DFT results

formula, space group, system, method, remark, result
anatase TiO2, I41/amd, "Fe on Ti's site, charge -1, spin 5/2, about D2d symmetry, nucleus: O with 2 Ti at 1.90 to 1.91 Å and 1 Fe at 2.04 Å, 2.04 Å from the atom with the most spin, mean of 2 alike", HSE06 hybrid DFT, -, site-projected net spin of p character (PAW sphere) 0.088 electrons
the reaction SiH3CH3* → CH3* + SiH3* on Si/Ti-terminated Ti5Si3(0001), -, -, RPBE//rev-vdW-DF2, the program warned about an electronic state; it probably has a faster way to split, TS energy vs. gas-phase reactant -0.37 eV
bare Ru(0001) slab, -, "reaction RuO4 → RuO3* + O* at a full inhibitor layer of (dimethylamino)trimethylsilane (bound by SiMe3(NMe2) → SiC5H14N* + ½ H2; 1.9 per nm²), less one molecule per cell,, 1.57 nm² cell", r2SCAN+rVV10, not checked against measurements, "reaction energy before product desorption, relative to the separated reactants -5.76 eV"
non-crystalline In–Ga–Zn oxide with [In]:[Ga]:[Zn] = 3:1:1, -, "O atom (bonded to 1 In, 2 Ga and 1 Zn; 3.40 Å from the defect) at an O vacancy holding one H (charge +1; as H on metal; the missing O was bonded to 2 In and 1 Zn; nearest metals In at 1.8 Å, Zn at 1.9 Å, In at 2.1 Å, In at 3.3 Å and Zn at 3.4 Å)", LAK on r2SCAN geometries, such values missed their lab check; a learned potential made the glass; includes a lasting rearrangement of the glass, ¹⁷O quadrupole coupling constant (C_Q) -2.09 MHz